First-principles data

DFT (PBE) gives neutral C_i in tetragonal RuCuAl2 intermetallic [No. 123] (32-atom cell) a largest shift of a host atom of 0.353 Å.
r2SCAN meta-GGA predicts that neutral N_i in trigonal ScGaN2 (scandium gallium nitride) [No. 156] (36-atom cell) has a largest shift of a host atom of 0.646 Å.
DFT (PBE) gives neutral O_i in monoclinic Ge1 Si5 W3 [No. 8] (27-atom cell) a largest shift of a host atom of 0.316 Å.
DFT (PBE) predicts that neutral Cu_i in trigonal Al3 As1 P2 [No. 156] (24-atom cell) has a largest shift of a host atom of 0.052 Å.
DFT (PBEsol) gives neutral Zr_i in tetragonal F2 Hf1 N2 Zr1 [No. 115] (24-atom cell) a largest shift of a host atom of 0.135 Å.
DFT (PBE) predicts that a neutral O interstitial in wurtzite BeO [P63mc] (under +2.4% of biaxial strain in the (0001) plane, 36-atom cell) has a largest shift of a host atom of 0.692 Å.
DFT (PBEsol) predicts that neutral Te_i in rhombohedral Pb3CdTe4 (lead cadmium telluride) [No. 166] (32-atom cell) has a largest shift of a host atom of 1.409 Å.
DFT (PBEsol) gives a neutral H interstitial in 4H-ZnS [P63mc] (32-atom cell) a largest shift of a host atom of 0.582 Å.
DFT (PBEsol) predicts that a neutral O interstitial in GaAlPAs [Pmm2] (32-atom cell) has a largest shift of a host atom of 0.424 Å.
r²SCAN+D3(BJ) predicts that a neutral Se vacancy (next to 2 Mo and 1 Nb) in Nb2WMoSe8 [Pmm2] (24-atom cell) (remark: doubtful: the cells may differ in a second way, such as a distortion that only some of them made, so their differences needn't come from the stated change) has a largest shift of a host atom of 0.179 Å.
DFT (PBEsol) predicts that neutral O_i in zinc-blende ZnO (32-atom cell) has a largest shift of a host atom of 0.707 Å.
DFT (PBEsol) predicts that neutral Sn_Zn in rhombohedral C1 Sn1 Te1 Zn1 [No. 160] (28-atom cell) has a largest shift of a host atom of 0.207 Å.
PBE+D3(BJ) predicts that neutral Cu_i in hexagonal W3MoS8 (tungsten molybdenum sulfide) [No. 187] (48-atom cell) has a largest shift of a host atom of 0.235 Å.
r2SCAN meta-GGA predicts that a neutral S vacancy in Na3AgS2 [Ibam] (24-atom cell) has a largest shift of a host atom of 0.402 Å.
PBE+D3(BJ) predicts that neutral Pt_i in trigonal Pt5 S2 Se8 [No. 164] (45-atom cell) has a largest shift of a host atom of 0.362 Å.
DFT (PBEsol) predicts that a neutral Cu interstitial in SiO2 [C2] (36-atom cell) has a largest shift of a host atom of 0.078 Å.
DFT (PBEsol) predicts that neutral B_i in tetragonal Ge1 Si1 W1 [No. 107] (27-atom cell) has a largest shift of a host atom of 0.263 Å.
DFT (PBEsol) predicts that neutral O_i in rhombohedral yttrium platinum bismuthide (YPtBi) [No. 160] (under -1.5% of biaxial strain in the (111) plane, 24-atom cell) has a largest shift of a host atom of 0.478 Å.
DFT (PBE) gives a neutral Li interstitial in Si2CGe [P3m1] (32-atom cell) a largest shift of a host atom of 0.174 Å.
rev-vdW-DF2 predicts that neutral Vac_Mg (site 3 of 3) in tetragonal MgPbO2 (magnesium lead oxide) [No. 99] (24-atom cell) (remark: doubtful) has a largest shift of a host atom of 1.542 Å.
DFT (PBEsol) gives neutral S_i in hexagonal Nb4VS8 (niobium vanadium sulfide) [No. 194] (26-atom cell) a largest shift of a host atom of 0.328 Å.
DFT (PBEsol) gives neutral H_i in rhombohedral RuCuAl4 intermetallic [No. 166] (24-atom cell) a largest shift of a host atom of 0.098 Å.
DFT (PBEsol) gives a neutral Si interstitial in GeSi3 [Pmm2] (under +1% of biaxial strain in the (100) plane ({110} on the underlying cubic axes), 32-atom cell) (remark: doubtful: the result may have an error that comes from the set-up or the analysis) a largest shift of a host atom of 2.317 Å.
r2SCAN meta-GGA gives neutral H_i in tetragonal digallium pentatelluride (Ga2Te5) [No. 87] (28-atom cell) a largest shift of a host atom of 0.347 Å.